compound, symmetry, functional, average net Bader charge per Sr atom [e], average net Bader charge per Pd atom [e], average net Bader charge per Ga atom [e], average net Bader charge per Ge atom [e]
SrPdGaGe2, I-4m2, r²SCAN, 1.38, -0.64, 0.20, -0.47